According to LAK on r2SCAN geometries, an In atom (bonded to 5 O; 3.95 Å from the defect) at an O vacancy holding one H (charge -1; as H on metal; the missing O was bonded to 2 In and 1 Ga; nearest metals In at 1.8 Å, Ga at 2.1 Å, In at 2.4 Å, In at 3.5 Å and Ga at 3.5 Å) in amorphous InGaZnO4 (cooled at 270 K/ps) (remark: such values missed their lab check, which had only other elements; a learned potential made the glass; it may ionize in a larger cell; metals trap two of the electrons, and in HSE06 such forms are almost never as stable as charge +1) has a QCC C_Q for In-115 of 342 MHz.